r2SCAN meta-GGA gives F solute at the Σ5(310)[001] STGB in bcc Mo (Γ = 1/0.78 atoms/nm²) (remark: this method missed its lab check) an E<sub>seg</sub> at the most favorable segregation site, relative to a substitutional site in bulk Mo (negative if bound) of -2.37 eV.
RPBE predicts that Cl at the coincidence interface of Mo(110) with N-terminated WC-type TaN(0001) (one solute atom per 1.05 nm², matched at 15:14 surface cells, rotated by 0.4°, TaN strained by 1.4% and -0.7%) (remark: not checked against measurements; an idealized interface, with no sites tried inside the TaN) has an E<sub>seg</sub> at the most favorable segregation site, relative to a substitutional site in bulk Mo (negative if bound) of -1.33 eV.
DFT (PBEsol) predicts that niobium at the coincidence-lattice interface between Mo(110) and bcc Ta(110) (Γ = 1/0.63 atoms/nm², 9:8 interface supercell, twisted by 19.5°, Ta lattice strained 1.1% and 1.1%) (remark: not checked against measurements; an idealized interface, with no sites tried inside the Ta; an atom of the conductor has entered the other material) has an E<sub>seg</sub> at the most favorable segregation site, relative to a substitutional site in bulk Mo (negative if bound) of 0.06 eV.
r2SCAN meta-GGA gives Ti segregant at the coincidence interface between Mo(110) and β-Si<sub>3</sub>N<sub>4</sub>(0001) (solute on the most open Mo site, one per 1.05 nm², 15:2 cell match, 19.5° rotation, Si<sub>3</sub>N<sub>4</sub> strain 3.6% and 1.5%) (remark: not checked against measurements; an idealized interface, with no sites tried inside the Si3N4) a solute segregation energy, referenced to a substitutional site in bulk Mo (negative values favour segregation) of -0.38 eV.